- PdIrLa<sub>4</sub>Te<sub>2</sub> [P2/m, No. 10]: r²SCAN+rVV10 net moment 0.03 μB per atom
- Al<sub>2</sub>CuSe<sub>3</sub>I [Cm, No. 8]: r²SCAN+rVV10 energy above hull 28 meV/atom, cohesive energy 3.81 eV/atom, density 4.58 g/cm³, formation energy with spin-orbit coupling -0.777 eV/atom
- InPtGe [C2/m, No. 12]: r²SCAN quadrupole coupling size (Ge) 24.5 MHz, highest NQR line (Ge) 4.07 MHz
- Al<sub>6</sub>PdRh<sub>5</sub> [Immm, No. 71]: r²SCAN permittivity at 633 nm (ε1) -1.9, permittivity at 633 nm (ε2) 12
- CuPt<sub>6</sub>Pd<sub>2</sub> [P-6m2, No. 187]: r²SCAN electrons per atom (filled shells, Pd 4d) 9.3, band centre from the Fermi level (filled shells, Pd 4d) -2.62 eV, electrons per atom (filled shells, Pt 5d) 8.9, band centre from the Fermi level (filled shells, Pt 5d) -3.28 eV, electrons per atom (filled shells, Cu 3d) 9.8, band centre from the Fermi level (filled shells, Cu 3d) -2.19 eV
- CsRbIn2Br8 [I-4]: r²SCAN+rVV10 distance to the next valence band 0.00 eV
- Y<sub>2</sub>CS [R-3m, No. 166]: r²SCAN bulk over shear modulus 1.37, longitudinal sound speed 6.70 km/s, transverse sound speed 4.08 km/s, mean sound speed 4.51 km/s, Debye temperature 502 K, minimum lattice thermal conductivity 1.2 W/(m K)
- Zn<sub>5</sub>Ag<sub>7</sub>Ca [Imm2, No. 44]: r²SCAN states at the Fermi level 0.31 per eV per atom